The point defect V_Si in sinoite (disilicon dinitride oxide) (overall spin moment 0 μB when the defect charge is -2, 1 μB when it is -3, metastable arrangement when it is -2) was studied in r2SCAN (remark: this method missed its lab check), where its transition level above valence band (-2/-3) equals 2.67 eV and its transition level below conduction band (-2/-3) equals 2.96 eV.
interstitial O at the metastable form of the coincidence interface of Si-terminated NiSi2(111) with O-terminated α-quartz SiO2(0001) (Γ = 1/0.88 atoms/nm², 7:4 interface supercell, twisted by 19.1°, SiO₂ lattice strained 2.4% and 2.4%) was studied in PBEsol (remark: the same calculation in r2SCAN missed its lab check; an idealized interface, with no sites tried inside the SiO2; the partner has distorted; the clean interface may be only metastable; the conductor would break within itself first; the fracture surfaces are metastable; the bare oxygen-rich face may have a lower form), where its Rice-Wang change in the work of separation per solute atom (negative if embrittling) (solute on the NiSi2 fracture surface) equals 0.15 eV.